Crystal, Symmetry, Method, Calculated smallest direct gap [eV]
ordered In0.25Al0.75P, #25, HSE06, 2.222